Calculated properties

| compound | space group | system | theory | remark | principal ²⁷Al hyperfine value (smallest in size) [MHz] | principal ²⁷Al hyperfine value (middle in size) [MHz] | principal ²⁷Al hyperfine value (largest in size) [MHz] |
|---|---|---|---|---|---|---|---|
| alpha-Al2O3 | R-3c | vacancy of O next to a vacancy of O, charge +1, spin 1/2, about Ci symmetry, nucleus: Al with 4 O at 1.85 to 1.97 Å, 3.27 Å from the atom with the most spin, mean of 2 alike | HSE06 | the isotropic part lacks core polarization | -72.8 | -98.0 | -112 |
| aluminum nitride (AlN) | - | nitrogen vacancy, charge -2, spin 1/2, about Cs symmetry, nucleus: Al with 4 N at 1.86 to 1.90 Å, 5.24 Å from the atom with the most spin, mean of 2 alike | HSE06 | the isotropic part lacks core polarization | 26.9 | 27.2 | 32.1 |